Computed values

amorphous HfO2 bearing 6.7 OH groups per square nanometer, surface O atom (bonded to 4 Hf; 3.2 Å below the surface's top heavy atom; one of 2 alike) by r2SCAN+rVV10 (remark: one small patch, and a learned potential made the glass) => minimum bond distance r_min(O–Hf) 2.00 Å, length of the longest oxygen–hafnium bond 2.79 Å